Computed values

When Si: silicon with 1 Al, 1 Si and 1 H added, in charge state +2, structure fea09e is calculated with PBEsol, the energy from the start is 0.67 eV.